DFT results

compound; space group; case; functional; remark; result
(100)-oriented monoclinic Co3PtPd2 surface; C2/m; d_slab = 10.9 Å; HSE12s; -; "density of electronic states g(E) within roughly 0.2 eV on either side of the Fermi level 0.337 states/eV per atom; DOS spin polarization near EF -23.14 %; largest atomic spin magnetic moment 2.593 μ_B"
orthorhombic Bi2InSbTe6; Imm2; -; HSE06; -; density of electronic states g(E) within roughly 0.2 eV on either side of the Fermi level 0.472 states/eV per atom
(100)-oriented tetragonal PbTe3 surface; P4/nmm; d_slab = 6.7 Å; PBEsol; doubtful; density of electronic states g(E) within roughly 0.2 eV on either side of the Fermi level 0.297 states/eV per atom
(10-11)-oriented trigonal Mg6Pt2Ag surface; P-3m1; d_slab = 14.4 Å; r2SCAN; -; density of electronic states g(E) within roughly 0.2 eV on either side of the Fermi level 0.400 states/eV per atom
SrPd4Bi2; -; (001)-cut slab, about 11 Å thick, orientation given in the ordered crystal's axes, with tin in place of the outermost bismuth; r2SCAN; -; density of electronic states g(E) within roughly 0.2 eV on either side of the Fermi level 0.527 states/eV per atom
Ir3Si; I4/mcm; (101) surface, 8.7 Å film; PBEsol; -; density of electronic states g(E) within roughly 0.2 eV on either side of the Fermi level 0.797 states/eV per atom
(100)-oriented tetragonal ZrPd7As2 surface; I4/mmm; d_slab = 4.0 Å; r²SCAN+D3(BJ)-ATM; doubtful; density of electronic states g(E) within roughly 0.2 eV on either side of the Fermi level 0.505 states/eV per atom
(11-20)-oriented trigonal Hf2ZrC2N surface; P-3m1; d_slab = 9.8 Å; PBEsol; -; density of electronic states g(E) within roughly 0.2 eV on either side of the Fermi level 0.324 states/eV per atom